r2SCAN+rVV10 predicts that ordered SnTe$_{0.5}$Se$_{0.375}$S$_{0.125}$ [R$\bar{3}$m] has a 11 component of the elastic stiffness tensor in Voigt notation of 92.9 GPa, a 12 component of the elastic stiffness tensor in Voigt notation of 25.0 GPa, a 13 component of the elastic stiffness tensor in Voigt notation of 38.8 GPa, a 33 component of the elastic stiffness tensor in Voigt notation of 74.4 GPa, a 44 component of the elastic stiffness tensor in Voigt notation of 50.6 GPa and a 14 component of the elastic stiffness tensor in Voigt notation of -21.7 GPa.
DFT (r2SCAN) predicts that Ir$_3$MnRh [Cm] has a 44 component of the elastic stiffness tensor in Voigt notation of 213 GPa, a 55 component of the elastic stiffness tensor in Voigt notation of 133 GPa, a 66 component of the elastic stiffness tensor in Voigt notation of 206 GPa, a 15 component of the elastic stiffness tensor in Voigt notation of 39.5 GPa, a 25 component of the elastic stiffness tensor in Voigt notation of 1.7 GPa and a 35 component of the elastic stiffness tensor in Voigt notation of -28.4 GPa.